First-principles data

Task: estimate the PBEsol result for HfLa2BaO6 (R3, no. 146).
Answer: C13 67.93 GPa, C33 108.2 GPa, C44 34.86 GPa, isotropic Poisson ratio (VRH) 0.340, longitudinal wave velocity of the polycrystalline aggregate 4.759 km/s and transverse wave speed cT in a polycrystalline solid 2.346 km/s

Q: What does LAK give for CoPtIrTi (Pmmm, no. 47)?
A: The D(E) averaged from about 0.2 eV below to about 0.2 eV above EF is 0.459 states/eV per atom and the ⟨vF⟩ is 4.535 10⁵ m/s.

Q: What does AM05 give for Hg4Mg2STe5 (P3m1, no. 156) (remark: doubtful: it includes the strain energy of another functional's geometry)?
A: The formation energy from the elements is -0.37 eV atom⁻¹.

Task: estimate the MACE-MPA-0 (machine-learned potential) result for AuLa2O2 (I4/mmm, no. 139).
Answer: V/N 21.1 Å3/atom

Q: What does LDA give for ordered Cd0.25Zn0.75Te (P-4m2, no. 115)?
A: The lowest optical phonon frequency at Γ (imaginary shown as negative) is 36.47 cm⁻¹.

Q: What does PET-OMAD-S (machine-learned potential) give for PtRhIrTi (Pmmm, no. 47)?
A: The arithmetic mean of the Voigt and Reuss shear moduli is 158.5 GPa, the Young's modulus (Voigt–Reuss–Hill average) is 395.1 GPa, the isotropic Poisson ratio (VRH) is 0.246, the longitudinal wave velocity of the polycrystalline aggregate is 5.451 km/s, the transverse wave speed cT in a polycrystalline solid is 3.163 km/s and the elastic-constant Debye temperature TD is 432.6 K.

Task: estimate the AM05 result for Ag2Ga2TeS3 (C2) (remark: doubtful: it includes the strain energy of another functional's geometry).
Answer: formation energy from the elements -0.38 eV atom⁻¹

Q: What does HSE06 give for Ca4Zn2SbAsBi2 (Cm, no. 8)?
A: The calculated energy gap is 0.74 eV.